{"formula": "H/Si(001)-(2×1) (fully covered apart from the reacting sites)", "case": "band of the Ge-Si stretch of SiH2 bonded to C and Ge (one mode per cell) at the reacting site after the step SiH3CH3(g) → SiH2CH3* + H* (at the two atoms of one dimer (bare Ge and bare Ge)), 2.4 nm² supercell", "xc": "r2SCAN+rVV10", "remark": "the product may have lower forms", "harmonic vibrational wavenumber ν̃ [1/cm]": 344, "harmonic frequency of the deuterated isotopologue (D replacing H) [1/cm]": 332}
{"formula": "(101) surface of α-cristobalite SiO2 with 4.9 Q³ silanols/nm²", "case": "band of the antisymmetric Mo-Cl stretch of Cl bonded to Mo (the higher in wavenumber of 2 such; one mode per cell) at the reacting site before the step O-MoCl4* + H2O + H2O → O-MoCl3(OH)* + HCl + H2O (earlier: MoCl5 binds at O-H and loses Cl as HCl), 1.6 nm² supercell", "xc": "rev-vdW-DF2", "remark": "such values missed their lab check in r2SCAN+rVV10", "harmonic vibrational wavenumber ν̃ [1/cm]": 423}
{"formula": "β-Si3N4(0001) with 6.0 NH2 and 6.0 NH per nm²", "case": "band of the scissor of NH2 bonded to Si (6 modes per cell) at the reacting site after the step N-H* + MoF6 → N-MoF5* + HF, 1.5 nm² cell", "xc": "DFT (PBEsol)", "remark": "such values missed their lab check in r2SCAN+rVV10; the product may have lower forms", "intensity-weighted centroid of the harmonic frequencies [1/cm]": 1463}